Calculated properties

amorphous InGaO_x (In/Ga = 1/5), In atom (bonded to 5 O at 2.07 to 2.29 Å), undefected host, quenched structure no. 6 by r²SCAN with semicore states (remark: such values missed their lab check, which had only other elements; a learned potential made the glass) -> quadrupole coupling C_Q of ¹¹⁵In -316 MHz
amorphous In-Ga-Zn oxide (In:Ga:Zn = 3:1:1), In atom (bonded to 6 O; 3.68 Å from the defect) at an O vacancy (charge +2; the missing O was bonded to 2 In and 1 Ga; nearest metals Ga at 2.1 Å, In at 2.2 Å, In at 2.3 Å, In at 3.2 Å and Zn at 3.3 Å) by LAK on r²SCAN geometries (remark: such values missed their lab check, which had only other elements; a learned potential made the glass; includes a lasting rearrangement of the glass) -> quadrupole coupling C_Q of ¹¹⁵In -257 MHz
amorphous In-Zn oxide (In:Zn = 2:1), In atom (neighbours O at 2.11, 2.12, 2.21 and 2.22 Å; H at 1.79 Å; nearest metal In at 3.24 Å; 1.79 Å from the defect) at an O vacancy holding two H (charge +2; as one H on metal and a hydroxyl; the missing O was bonded to 4 In; nearest metals In at 1.9 Å, In at 2.4 Å, In at 2.5 Å, In at 2.9 Å and Zn at 3.5 Å) by HSE06 on r²SCAN geometries (remark: such values missed their lab check, which had only other elements; a learned potential made the glass) -> quadrupole coupling C_Q of ¹¹⁵In 223 MHz, field-gradient asymmetry η 0.83
amorphous InZnO_x (In/Zn = 5/1), In atom (bonded to 6 O; 3.02 Å from the defect) at an O vacancy holding two H (charge 0; as two H on metals; the missing O was bonded to 3 In; nearest metals In at 1.8 Å, In at 2.2 Å, In at 2.3 Å, In at 3.1 Å and In at 3.3 Å) by LAK on r²SCAN geometries (remark: such values missed their lab check, which had only other elements; a learned potential made the glass; includes a lasting rearrangement of the glass) -> quadrupole coupling C_Q of ¹¹⁵In -222 MHz